Computed values

Q: What does r2SCAN give for Fe₂Ni₅Al in I4/mmm?
A: The E_f is -0.24 eV per atom.

Q: What does HSEsol give for SnO₂ in P3₂21?
A: The net magnetization is 0.00 μ_B/atom.

Q: What does r2SCAN give for TbCu₄Al₈ in I4/mmm?
A: The bulk modulus is 114 GPa.

Q: What does r2SCAN+rVV10 give for SrIn2Bi2 in P63/mmc?
A: The E_f is -0.47 eV per atom.